Calculated properties

Q: What does HSE06 hybrid DFT give for rhombohedral Ba2LaTaO6 (barium lanthanum tantalum oxide) (R-3, #148) (+2.4% biaxial strain in the (10-10) plane, other dimensions held)?
A: The computed min. direct gap is 5.052 eV, the strain energy is 15.28 meV per atom and the mean in-plane stress σ_∥ (positive = tensile) is 6.156 GPa.

Task: estimate the PET-OMAD-S (machine-learned potential) result for PtCu2Al (P4/mmm).
Answer: volume per atom 13 A^3/atom

Q: What does mBEEF give for orthorhombic Sr2Au2AsPO8 (Amm2, #38)?
A: The volume per atom is 15 A^3/atom.

Q: What does r²SCAN50 give for BeZnSe2 (P-4m2)?
A: The computed min. direct gap is 6.069 eV.

Task: estimate the GGA-PBEsol result for tetragonal Sn2PbSi (tin lead silicide) (I-42d, #122) (-2% uniaxial strain along [110]).
Answer: density of states within about 0.2 eV of the Fermi energy 0.080 states/eV per atom, strain energy 2.538 meV per atom and uniaxial stress (tension positive) -1.274 GPa

Task: estimate the HSE06 hybrid DFT result for monoclinic InGa3NAs3 (Pm, #6) (+2% biaxial strain in the (010) plane).
Answer: density of states within about 0.2 eV of the Fermi energy 0.022 states/eV per atom, strain energy 9.338 meV per atom and mean in-plane stress σ_∥ (positive = tensile) 3.520 GPa

Q: What does PET-OMat-S+D3(BJ) (machine-learned potential) give for cubic LiYPtSi (lithium yttrium platinum silicide) (F-43m, #216)?
A: The Hill shear modulus is 42.40 GPa, the VRH-averaged elastic modulus E is 113.8 GPa, the C11 is 178.9 GPa, the C12 is 89.84 GPa, the C44 is 41.03 GPa and the polycrystalline Poisson's ratio ν (Hill average) is 0.341.

Q: What does GGA-PBEsol give for monoclinic Ba2CaB2SeS5 (Cm, #8)?
A: The longitudinal acoustic velocity (polycrystalline average) is 4.221 km s⁻¹, the transverse sound velocity v_t of the polycrystalline aggregate is 2.158 km s⁻¹ and the Debye temperature from elastic constants is 250.6 K.

Task: estimate the GAM result for orthorhombic MoIr5 intermetallic (Cmmm, #65) (at 16 GPa).
Answer: density of states within about 0.2 eV of the Fermi energy 0.741 states/eV per atom

Q: What does DFT-LDA give for cubic ZnRh2 intermetallic (Fd-3m, #227) (on the lattice of MgRh2)?
A: The maximum atom-resolved spin moment is 0.000 Bohr magnetons.

Q: What does HSE06 hybrid DFT give for tetragonal LiGaS2 (lithium gallium disulfide) (I-42d, #122)?
A: The formation energy per atom is -1.1 eV atom⁻¹.

Q: What does r2SCAN meta-GGA give for SrLuAgS3 (Cmcm)?
A: The low-frequency dielectric constant is 19.

Task: estimate the r2SCAN meta-GGA result for SiPt (Pm-3m).
Answer: density of states within about 0.4 eV of the Fermi energy 0.331 states/eV per atom

Q: What does PET-OMat-S+D3(BJ) (machine-learned potential) give for orthorhombic ordered Cd0.8Hg0.2S0.6Se0.4 (Imm2, #44)?
A: The formation energy per atom is -0.5 eV atom⁻¹.

Task: estimate the SG4 result for Mo3Ag (Immm).
Answer: formation energy per atom 0.4 eV atom⁻¹

Q: What does HSE06 hybrid DFT give for orthorhombic Sn2Pb3Si3 (tin lead silicide) (Cmm2, #35) (+1% biaxial strain in the (001) plane)?
A: The computed bandgap energy is 0.0 eV.

Task: estimate the WC result for orthorhombic YCuIn3 intermetallic (Fmm2, #42).
Answer: density of states within about 0.4 eV of the Fermi energy 0.287 states/eV per atom

Q: What does HSE06 hybrid DFT give for orthorhombic AgSbSe (Pnma, #62)?
A: The computed bandgap energy is 0.6 eV.

Q: What does vdW-DF2 give for hexagonal ordered V2CS0.5Se0.5 (P-6m2, #187) (on the lattice of Ti4C2SSe)?
A: The density of states within about 0.2 eV of the Fermi energy is 0.891 states/eV per atom.

Task: estimate the GGA-PBEsol result for tetragonal VTaMoRu intermetallic (P4mm, #99).
Answer: Debye temperature from elastic constants 406.8 K

Task: estimate the r2SCAN meta-GGA result for orthorhombic LiNCO (Cmcm, #63).
Answer: crystallographic density D_x 1.883 g/cm³, nearest-neighbor distance averaged over all atoms 1.460 Å, a 3.157 Å, lattice parameter b 10.11 Å, unit-cell parameter c 5.412 Å and average distance from the Li site to its 6 nearest neighbors 2.240 Å

Q: What does HISS give for monoclinic ordered In0.5Ga0.5As0.25P0.5Sb0.25 (P2, #3) (-1% biaxial strain in the (100) plane)?
A: The computed bandgap energy is 1.0 eV.

Task: estimate the r2SCAN meta-GGA result for BaMgSbF (P4/nmm).
Answer: bulk elastic modulus 42 GPa

Q: What does vdW-DF3-opt1 give for rhombohedral In5NP2As2 (R3m, #160)?
A: The formation energy per atom is 0.0 eV atom⁻¹.